Computed values

Ag4Rh2HgSi (#160) by DFT (LDA) -> DOS within ~0.2 eV of EF 0.507 states/eV per atom
IrGe (#62), +1% isotropic strain within the (001) plane by DFT (LDA) -> DOS within ~0.2 eV of EF 0.551 states/eV per atom